{"compound": "hydroxylated MgO(111), with 13.1 bridging OH per nm²", "system": "band of the O-H stretch of OH bonded to three Mg (6 modes per cell) at the reacting site before the step O-H* + MoO2Cl2 → O-MoO2Cl* + HCl, A_cell = 0.9 nm²", "method": "r2SCAN+rVV10", "remark": "such values missed their lab check in r2SCAN+rVV10", "lowest harmonic frequency in the band [1/cm]": 3899, "maximum harmonic wavenumber among the band's modes [1/cm]": 3904}
{"compound": "Si(110) with adsorbed H covering the rest of the surface", "system": "band of the bend of SiH bonded to three Si (2 modes per cell) at the reacting site after the step NH3(g) → NH2* + H* (at two bonded surface atoms (bare Si and bare Si)), A_cell = 1.3 nm²", "method": "r2SCAN+rVV10", "remark": "the product may have lower forms", "lowest harmonic frequency in the band [1/cm]": 618, "maximum harmonic wavenumber among the band's modes [1/cm]": 631}
{"compound": "OH/H-terminated GaN(10-10) (one OH on each surface Ga, one H on each surface N)", "system": "band of the torsion of OH bonded to Ga (mixed with the skeletal bend at NH bonded to three Ga; 6 modes per cell), A_cell = 1.0 nm²", "method": "r2SCAN+rVV10", "remark": "less sure, as it couples to atoms that were held", "lowest harmonic frequency in the band [1/cm]": 486, "maximum harmonic wavenumber among the band's modes [1/cm]": 502}
{"compound": "AlN(0001), with three F for every four top Al atoms", "system": "band of the Al-F stretch of F bonded to Al (3 modes per cell), A_cell = 1.0 nm²", "method": "r2SCAN+rVV10", "remark": "the slab has an unscreened polarization field", "lowest harmonic frequency in the band [1/cm]": 793, "maximum harmonic wavenumber among the band's modes [1/cm]": 820, "harmonic infrared absorption frequency for surface-normal polarisation [1/cm]": 820, "infrared absorption wavenumber (harmonic approx., in-plane field) [1/cm]": 793}